Computed values

[Ag(SO$_{4}$)(H$_{2}$O)$_{3}$]− in water (distorted tetrahedral, singlet, ligand bound by 1 sulfuryl O; ligand, in any protonation state: sulfate) was studied in ωB97M-V/SMD//B3LYP-D4 with no outer waters (remark: a structure keeps a stray imaginary mode), where its HOMO energy level (E$_{HOMO}$) equals -9.315 eV, its E(LUMO) (may correspond to a diffuse state) equals 0.418 eV, its ΔE$_{solv}$ (continuum model) equals -411.5 kJ mol⁻¹ and its dipole moment μ about the centre of mass equals 22.04 D.
[Fe(C$_{3}$H$_{4}$N$_{2}$)(H$_{2}$O)$_{5}$]²⁺(aq) (octahedral, quintet, ligand bound by 1 ring N, protonated at ring N; ligand, in any protonation state: pyrazole) was studied in ωB97M-V/SMD//B3LYP-D4 with no outer waters, where its HOMO energy level (E$_{HOMO}$) equals -8.914 eV, its E(LUMO) (may correspond to a diffuse state) equals 0.374 eV, its ΔE$_{solv}$ (continuum model) equals -827.3 kJ mol⁻¹ and its dipole moment μ about the centre of mass equals 10.05 D.
aqueous [MoO2F2(OH)2]³⁻ (distorted octahedral, doublet) was studied in ωB97M-V/SMD//B3LYP-D4 with no outer waters, where its HOMO energy level (E$_{HOMO}$) equals -6.468 eV, its E(LUMO) (may correspond to a diffuse state) equals 1.107 eV, its ΔE$_{solv}$ (continuum model) equals -1940.2 kJ mol⁻¹ and its dipole moment μ about the centre of mass equals 2.67 D.
Within ωB97M-V/SMD//B3LYP-D4 with no outer waters, [Co(C$_{6}$H$_{5}$N$_{3}$)(H$_{2}$O)$_{5}$]²⁺(aq) (octahedral, quartet, ligand bound by 1 ring N, protonated at ring N; ligand, in any protonation state: benzotriazole) is found to have a HOMO energy level (E$_{HOMO}$) of -9.309 eV, an E(LUMO) (may correspond to a diffuse state) of 0.078 eV, a ΔE$_{solv}$ (continuum model) of -794.7 kJ mol⁻¹ and a dipole moment μ about the centre of mass of 7.58 D.
Within ωB97M-V/SMD//B3LYP-D4 with no outer waters, the neutral complex [Si(C$_{4}$H$_{4}$O$_{5}$)(OH)$_{2}$(H$_{2}$O)] in water (trigonal bipyramidal, singlet, ligand bound by 1 alcohol O and 1 carboxyl O, protonated at carboxyl O; ligand, in any protonation state: L-malate) is found to have a HOMO energy level (E$_{HOMO}$) of -10.421 eV, an E(LUMO) (may correspond to a diffuse state) of 0.622 eV, a ΔE$_{solv}$ (continuum model) of -184.2 kJ mol⁻¹ and a molecular electric dipole moment of 15.77 D.
[Ni(OH)(H$_{2}$O)$_{5}$]⁺(aq) (six-coordinate octahedral, total spin 1) was studied in ωB97M-V/SMD//B3LYP-D4 with no outer waters, where its HOMO energy level (E$_{HOMO}$) equals -9.616 eV, its E(LUMO) (may correspond to a diffuse state) equals 0.473 eV, its ΔE$_{solv}$ (continuum model) equals -354.4 kJ mol⁻¹ and its dipole moment μ about the centre of mass equals 6.05 D.
the neutral complex [ZrF$_{2}$(OH)$_{2}$(H$_{2}$O)$_{2}$] in water (distorted octahedral, S = 0) was studied in ωB97M-V/SMD//B3LYP-D4 with no outer waters, where its HOMO energy level (E$_{HOMO}$) equals -11.229 eV, its E(LUMO) (may correspond to a diffuse state) equals 0.549 eV, its ΔE$_{solv}$ (continuum model) equals -148.6 kJ mol⁻¹ and its molecular electric dipole moment equals 11.41 D.
Within ωB97M-V/SMD//B3LYP-D4 with no outer waters, [HfCl$_{5}$(H$_{2}$O)]− in water (S = 0 state in an octahedral environment) is found to have a HOMO energy level (E$_{HOMO}$) of -9.930 eV, an E(LUMO) (may correspond to a diffuse state) of 0.548 eV, a ΔE$_{solv}$ (continuum model) of -228.6 kJ mol⁻¹ and a dipole moment μ about the centre of mass of 8.24 D.